First-principles data

PBE+D3 run on AlGa₅Se₆, atomically thin sheet (remark: doubtful) finished: electron affinity = 3.69 eV
PBE run on cadmium indium selenide (101) surface (I4̄2m), 5.2 Å film finished: electron affinity = 4.64 eV
HSE06@PBE run on 14H-cadmium iodide, atomically thin sheet, 1 layer finished: electron affinity = 3.56 eV
rVV10 run on In₂SeS (R3m), atomically thin sheet, 2 layers (remark: doubtful) finished: electron affinity = 5.07 eV
PBE+D3(BJ) run on HfSSe (P3̄m1), atomically thin sheet, 2 layers finished: electron affinity = 5.04 eV
HSE06@PBE run on wurtzite germanium carbide (101̄0) surface (P6₃mc), 14.1 Å film, hydrogen-capped finished: electron affinity = 1.45 eV
HSE06@PBE run on HZO (110) surface (I4₁/a), 5.4 Å film finished: electron affinity = 1.90 eV
r²SCAN run on Bi₄TeS₅, atomically thin sheet finished: electron affinity = 5.22 eV